{"compound": "PbSrBa2S4", "space_group": "P2/m", "method": "PET-MAD-S 1.6 (machine-learned potential)", "lowest Γ-point phonon frequency excluding acoustic modes (imaginary reported as negative) [cm^-1]": 30.85}
{"compound": "Kr", "space_group": "Pm-3n", "system": "at 1.5 GPa", "method": "r2SCAN+D3(BJ)", "lowest Γ-point phonon frequency excluding acoustic modes (imaginary reported as negative) [cm^-1]": 25.77}
{"compound": "Au3RbSi", "space_group": "R3m", "system": "+0.5% biaxial strain parallel to (11-20)", "method": "PBEsol", "lowest Γ-point phonon frequency excluding acoustic modes (imaginary reported as negative) [cm^-1]": 38.14}
{"compound": "SnPb2STe2", "space_group": "P3m1", "method": "PET-OMat-S (machine-learned potential)", "lowest Γ-point phonon frequency excluding acoustic modes (imaginary reported as negative) [cm^-1]": 14.64}
{"compound": "AlZnMgSr", "space_group": "F-43m", "system": "P = 1.5 GPa", "method": "r2SCAN", "lowest Γ-point phonon frequency excluding acoustic modes (imaginary reported as negative) [cm^-1]": 107.1}
{"compound": "VCa5O6", "space_group": "C2/m", "system": "-2% [010] uniaxial strain", "method": "PBEsol", "remark": "not the ground state", "lowest Γ-point phonon frequency excluding acoustic modes (imaginary reported as negative) [cm^-1]": 181.2}
{"compound": "Al5P3Sb2", "space_group": "Imm2", "method": "r2SCAN", "lowest Γ-point phonon frequency excluding acoustic modes (imaginary reported as negative) [cm^-1]": 63.94, "orientation-averaged phonon thermal conductivity at 300 K [W/(m·K)]": 26.47, "isotropic average of the lattice thermal conductivity tensor at 300 K in the absence of isotopic disorder [W/(m·K)]": 26.81}
{"compound": "VSc3O4Br4", "space_group": "Fmm2", "method": "rVV10", "lowest Γ-point phonon frequency excluding acoustic modes (imaginary reported as negative) [cm^-1]": 50.91}
{"compound": "ordered Sc0.5In0.25Al0.25N", "space_group": "R-3m", "system": "-0.75% biaxial strain parallel to (0001)", "method": "r2SCAN", "lowest Γ-point phonon frequency excluding acoustic modes (imaginary reported as negative) [cm^-1]": 123.2, "orientation-averaged phonon thermal conductivity at 300 K [W/(m·K)]": 10.72, "κL perpendicular to c at 300 K [W/(m·K)]": 12.62, "lattice thermal conductivity κL along c at 300 K [W/(m·K)]": 6.927, "isotropic average of the lattice thermal conductivity tensor at 300 K in the absence of isotopic disorder [W/(m·K)]": 10.73}
{"compound": "MnP-type PtSi", "method": "r2SCAN", "lowest Γ-point phonon frequency excluding acoustic modes (imaginary reported as negative) [cm^-1]": -28.73}
{"compound": "La3P2O", "space_group": "Immm", "method": "MACE-MPA-0 (machine-learned potential)", "lowest Γ-point phonon frequency excluding acoustic modes (imaginary reported as negative) [cm^-1]": -58.81}
{"compound": "Cd2Sn2As2BiSb", "space_group": "C2", "system": "[100] axis strained by +2.4%, remaining dimensions unchanged", "method": "r2SCAN", "lowest Γ-point phonon frequency excluding acoustic modes (imaginary reported as negative) [cm^-1]": 35.98}
{"compound": "pyrochlore Lu2V2O7", "space_group": "Fd-3m", "system": "at 3 GPa", "method": "PBEsol", "lowest Γ-point phonon frequency excluding acoustic modes (imaginary reported as negative) [cm^-1]": -311.2}
{"compound": "ordered GdCuGe0.5Sn0.5", "space_group": "P-6m2", "method": "SevenNet-l3i5 (machine-learned potential)", "lowest Γ-point phonon frequency excluding acoustic modes (imaginary reported as negative) [cm^-1]": -63.61}
{"compound": "BeMgGe2P4", "space_group": "I-4", "system": "-3.6% biaxial strain parallel to (001)", "method": "r2SCAN", "lowest Γ-point phonon frequency excluding acoustic modes (imaginary reported as negative) [cm^-1]": 117.2, "one-third of the trace of the high-frequency dielectric tensor": 9.368, "direction-averaged n(0)": 3.061}
{"compound": "BiAgSrBa", "space_group": "F-43m", "system": "P = 6 GPa", "method": "PET-OMat-S (machine-learned potential)", "lowest Γ-point phonon frequency excluding acoustic modes (imaginary reported as negative) [cm^-1]": 68.54}